Calculated properties

Calculations on a single B atom inserted into amorphous W₂N (in one cell, at the highest saddle of the easiest endless path, with nearby atoms W 1.99, W 2.09, W 2.16, W 2.21 Å away) with r2SCAN (remark: a learned potential made the glass; no mode is imaginary here, as the unstable one also moves the host) yield a vibrational frequency of B in the fixed host (lowest of three modes) of 76 cm⁻¹, a vibrational frequency of B in the fixed host (middle of three modes) of 678 cm⁻¹ and a vibrational frequency of B in the fixed host (highest of three modes) of 886 cm⁻¹. With rev-vdW-DF2, we obtain for the saddle-point configuration for an inward B hop at the W(110) surface (between the most favorable site in the first 2.15 Å below the surface and the most favorable one 2.15–4.3 Å down, 1.8 B atoms/nm²) a vibrational frequency of B in the fixed host (lower of two modes across the path) of 772 cm⁻¹ and a vibrational frequency of B in the fixed host (higher of two modes across the path) of 801 cm⁻¹.